Calculated properties

hexagonal Al3 Co2 Ti3 [P-62m] was studied in EAM (force field) (remark: doubtful: it relaxed to a cell whose proportions differ from the given one's by over 8%), where its lowest q = 0 optical phonon frequency ν_opt (minus sign if imaginary) equals 62.31 cm-1.